{"formula": "reaction MoH2Cp2(g) + 4 CH3CH2OH(g) → Mo(s) + 4 CH3CHO(g) + 5 C2H4(g)", "xc": "ωB97M-V with measured sublimation enthalpies", "remark": "this method missed its lab check", "reaction enthalpy at 298 K [eV]": 2.51}